First-principles data

gaseous SnMeI (name: iodo(methyl)tin) was studied in ωB97X-D3(BJ), where its Sn–C separation equals 2.168 Å, its Sn–I separation equals 2.685 Å and its angle C-Sn-I equals 94 deg.